Simulation summary

Crystal  System  Theory  Remark  Segregation energy relative to the most stable bulk Mo site (negative = bound) [eV]
N_i in bcc Mo at the asymmetric Σ75 GB (3 -4 0)/(2 -11 10), 52.2°  position 3 in the MLIP stability order of 147 sites (most stable = 1), coverage of 0.67 solute atoms per nm²  DFT (PBEsol)  not checked against measurements  -1.98